TASK gives a two-dimensional (2D) nanosheet of Ga₂TeSe in Pnma (2L) a harmonic average of the effective mass of holes over crystal directions of 2.908 m_e.

r²SCAN gives La2Ga2Te2SeS in Pm a harmonic average of the effective mass of holes over crystal directions of 0.349 m_e, a G_VRH of 29.34 GPa, an E_Hill of 73.28 GPa, a LaGaTeSe–LaGaTeS mixing energy (Pm endmembers as reference) of 3.494 meV atom⁻¹, a Poisson's ratio (Hill) of 0.249 and a longitudinal sound velocity vl (polycrystalline) of 3.809 km s⁻¹.

optB86b-vdW predicts that Ta₂RuNiSi₂ in R3m has a harmonic average of the effective mass of holes over crystal directions of 0.618 m_e.

PBEsol predicts that BaSrMgAs₂ in Cmc2₁ has a harmonic average of the effective mass of holes over crystal directions of 0.340 m_e, a G_VRH of 25.04 GPa, an E_Hill of 62.16 GPa, a Poisson's ratio (Hill) of 0.241 and a longitudinal sound velocity vl (polycrystalline) of 4.050 km s⁻¹.

r2SCAN+D3(BJ) gives a two-dimensional (2D) nanosheet of La₂SeF₂Cl₂ in R-3m (2L) a harmonic average of the effective mass of holes over crystal directions of 0.653 m_e.

r2SCAN+D3(BJ) gives a two-dimensional (2D) nanosheet of bismoclite (BiOCl) (1-layer) a harmonic average of the effective mass of holes over crystal directions of 0.791 m_e.

N12 predicts that Mg₂NbIr in F-43m has a harmonic average of the effective mass of holes over crystal directions of 0.539 m_e.

optB88-vdW predicts that ZrSnPtS₆ in Cm has a harmonic average of the effective mass of holes over crystal directions of 0.844 m_e.

rVV10 gives WSTe in R3m (remark: doubtful: the gap is so narrow that the bands may be inverted) a harmonic average of the effective mass of holes over crystal directions of 0.641 m_e.

r²SCAN predicts that CuMoO₄ in Cmcm (remark: doubtful) has a harmonic average of the effective mass of holes over crystal directions of 5.411 m_e.

r²SCAN predicts that RbSr2TaO5 in Immm (remark: doubtful) has a harmonic average of the effective mass of holes over crystal directions of 2.778 m_e.

EV93 gives a two-dimensional (2D) nanosheet of AsSeCl in C2/m (1-layer) a harmonic average of the effective mass of holes over crystal directions of 0.833 m_e.

SCAN predicts that SbPS₄ in C222₁ has a harmonic average of the effective mass of holes over crystal directions of 0.953 m_e.

optB88-vdW predicts that SrMgZnSb2O8 in P3 (remark: doubtful) has a harmonic average of the effective mass of holes over crystal directions of 6.346 m_e.

r2SCAN+D3(BJ) predicts that a sheet of As2S2Se in P21/c (2 layers) has a harmonic average of the effective mass of holes over crystal directions of 2.328 m_e.

HSE06+D3(BJ) predicts that a two-dimensional (2D) nanosheet of HfTeSe₄ in P2/m (4L) (remark: doubtful) has a harmonic average of the effective mass of holes over crystal directions of 0.146 m_e.

HLE17 gives Pb3S2I2 in C2/m a harmonic average of the effective mass of holes over crystal directions of 0.536 m_e.

r²SCAN predicts that InGaF₆ in R-3 (remark: doubtful) has a harmonic average of the effective mass of holes over crystal directions of 3.190 m_e.

PBEsol gives RbCdSbBr₂Cl₄ in C2 (remark: doubtful) a harmonic average of the effective mass of holes over crystal directions of 4.194 m_e.

PBEsol+D3(BJ) gives In₂Ga₂SSe₃ in Pm a harmonic average of the effective mass of holes over crystal directions of 0.264 m_e.

HLE17 predicts that SnP2O6F2 in P-3 (remark: doubtful) has a harmonic average of the effective mass of holes over crystal directions of 4.491 m_e.

r²SCAN predicts that Al₃BP₃As in Pmm2 has a harmonic average of the effective mass of holes over crystal directions of 0.437 m_e.

r²SCAN gives Cs3RbOBr2 in Immm (remark: doubtful) a harmonic average of the effective mass of holes over crystal directions of 1.005 m_e.

r2SCAN+D3(BJ) gives YbLuO2Cl2 in P2/m a harmonic average of the effective mass of holes over crystal directions of 1.911 m_e and an YbOCl–LuOCl mixing energy (R-3m endmembers as reference) of -0.258 meV atom⁻¹.

r2SCAN+rVV10 gives MgMn₂O₈ in P-3m1 (remark: doubtful) a harmonic average of the effective mass of holes over crystal directions of 2.453 m_e.

WC predicts that Mg₃HfTiMnN₆ in C2 has a harmonic average of the effective mass of holes over crystal directions of 0.512 m_e and a largest local magnetic moment (spin contribution) of 2.756 μ_B.

optB88-vdW gives a two-dimensional (2D) nanosheet of Mo₂Se₃Te in C2/m (2L) a harmonic average of the effective mass of holes over crystal directions of 1.065 m_e.

r2SCAN+D3(BJ)-ATM gives a sheet of Ga4SeS3 in C2/m (2 layers) a harmonic average of the effective mass of holes over crystal directions of 4.365 m_e.

r2SCAN+D3(BJ)-ATM predicts that CuI₂Br in P2₁/m has a harmonic average of the effective mass of holes over crystal directions of 1.366 m_e.

r²SCAN predicts that BaSrCa4P4 in C2/m (remark: doubtful) has a harmonic average of the effective mass of holes over crystal directions of 0.877 m_e.

r²SCAN predicts that ZnHgSe₂ in Cm has a harmonic average of the effective mass of holes over crystal directions of 0.109 m_e.

PBEsol gives Na2Nb2Se3Te in Cm a harmonic average of the effective mass of holes over crystal directions of 0.765 m_e.